DFT results

| Compound | Symmetry | Case | Method | Remark | Result |
|---|---|---|---|---|---|
| CoPtNi3Al5 | I4mm | +1.5% biaxial strain in the (001) plane | CHGNet 0.3.0 (machine-learned potential) | - | cell volume per atom 12.6 Å³ per atom |
| rhombohedral ZnNiO2 | R3m, No. 160 | +−+− spin arrangement | HSE | - | largest atomic spin magnetic moment 1.723 Bohr magnetons |
| tetragonal Bi2VAsO8 | I-4, No. 82 | - | SCAN | - | formation energy from the elements -1.76 eV atom⁻¹ |
| NaLaZr2O6 | C2/c | - | r²SCAN | - | computed minimum direct energy gap 4.326 eV |
| tetragonal Ti5WRu4 | P4/mmm, No. 123 | - | GGA-PBEsol | without LO-TO splitting | highest Γ-point phonon frequency 366 cm⁻¹ |
| monoclinic LiS8 | Cm, No. 8 | under an applied pressure of 1.5 GPa | OFR2 | - | density of states within about 0.2 eV of the Fermi energy 0.207 states/eV per atom |
| TlGaF6 | R-3 | +3% biaxial strain in the (0001) plane | GGA-PBEsol | - | computed minimum direct energy gap 2.902 eV |
| hexagonal La2Pt8NiPd | P6/mmm, No. 191 | - | GGA-PBEsol | - | density of states within about 0.4 eV of the Fermi energy 0.724 states/eV per atom |
| tetragonal Ag4Pt4Bi | I4/mmm, No. 139 | - | HSE | - | cell volume per atom 17.2 Å³ per atom |
| rhombohedral ZnGd3O | R-3m, No. 166 | constrained to the MgGd3O lattice | SevenNet-0 (machine-learned potential) | - | elastic stiffness coefficient c44 28.21 GPa; ν_VRH 0.253; polycrystalline longitudinal sound velocity 3.067 km/s; isotropic aggregate V_S 1.764 km/s; Debye characteristic temperature from elastic data 204.0 K |
| monoclinic Fe3Co2Ni | C2/m, No. 12 | under an applied pressure of 9 GPa | MACE-MPA-0 (machine-learned potential) | - | cell volume per atom 10.9 Å³ per atom |
| trigonal BaScRhO6 | P312, No. 149 | - | revTPSS | - | net magnetization 0.22 μB per atom |
| trigonal KCdCrBr6 | P312, No. 149 | +1% biaxial strain parallel to (0001), zero out-of-plane strain | HSE | - | computed bandgap energy 3.18 eV |
| rhombohedral Li5HF4 | R-3m, No. 166 | - | GGA-PBEsol | - | conduction-band effective mass 0.73 m_0 |
| orthorhombic CdBe4S3Te2 | Imm2, No. 44 | [001]–[100] shear strain: +3.38% | HSE | - | computed bandgap energy 1.58 eV |
| monoclinic LiCdInSe3 | Cm, No. 8 | - | rSCAN | doubtful: it includes the strain energy of another functional's geometry | formation energy from the elements -0.94 eV atom⁻¹ |
| orthorhombic Co4PtCu | Pmm2, No. 25 | - | HSE | doubtful | formation energy from the elements -0.20 eV atom⁻¹ |
| RuSi | Pmmn | - | MS-B86bl | - | density of states within about 0.2 eV of the Fermi energy 0.465 states/eV per atom; mean carrier speed at the Fermi energy 3.930 10⁵ m/s |
| trigonal W2Mo2S5Te3 | P3m1, No. 156 | uniaxial strain ε = -0.8% along [11-20] | HSE06+D3(BJ) | - | computed bandgap energy 0.42 eV |
| monoclinic Li3NbO4 | C2/m, No. 12 | - | optPBE-vdW | - | bulk modulus B_0 95 GPa |
| Mg3Hg3Se4Te2 | P3m1 | - | HSE | - | conduction-band effective mass 0.08 m_0 |
| tetragonal Y2SeO6 | I-42m, No. 121 | -1% isotropic strain within the (110) plane | GGA-PBEsol | - | conduction-band effective mass 0.75 m_0 |
| Sc4Sn3Ge | Pmm2 | - | MACE-MPA-0 (machine-learned potential) | - | bulk modulus B_0 73 GPa |
| hexagonal RhAl3 | P63/mmc, No. 194 | - | rSCAN | - | density of states within about 0.2 eV of the Fermi energy 0.175 states/eV per atom |